First-principles data

| Crystal | Space group | Case | Theory | Result | experiment |
|---|---|---|---|---|---|
| Si: the Si(001) surface with 1 Hf, 1 N and 1 H added, and 1 Si removed, structure 02df02 | - | - | r²SCAN | ΔE vs. initial structure -0.49 eV | - |
| three-coordinated O vacancy next to the La dopant in HfO2 (Δμ(O) = −3 eV) | - | - | VASP (PBEsol, Makov-Payne) | thermal ionization energy of the first trapped electron 1.32 eV; relaxation energy (1st e⁻) 0.913 eV; U value of the defect 0.837 eV; binding energy 1.05 eV | - |
| potassium arsenite (KAsO2) | #57 | (010) surface plane | HSE06, with the vacuum from r²SCAN+rVV10 | ionization energy (HSE06) 6.86 eV; HSE06 electron affinity 1.84 eV | - |
| Ca2CuMg2P3 | #187 | - | r²SCAN+rVV10 | average volume per atom 20 Å3/atom | - |
| GeI2La2 | #166 | - | r²SCAN+rVV10 | mass per unit volume 5.34 g/cm³; energy above the convex hull of competing phases -18 meV atom⁻¹; cohesive energy per atom 4.56 eV per atom | - |
| C_B(-1,-2) C_B(0,0) C_N(-1,-2) C_N(0,-1) defect in hBN | - | - | ΔSCF with r²SCAN | excitation energy of the triplet state 2.82 eV | - |
| PdPuSi3 | #107 | - | r²SCAN | mass per unit volume 8.30 g/cm³; energy above the convex hull of competing phases 53 meV atom⁻¹; cohesive energy per atom 4.85 eV per atom; density of states at the Fermi level 0.85 per eV per atom | - |
| P2Re | #12 | - | r²SCAN | mass per unit volume 9.50 g/cm³; density of states at the Fermi level 0.158 per eV per atom | P2Re (cubic): density 8.83 g/cm³ |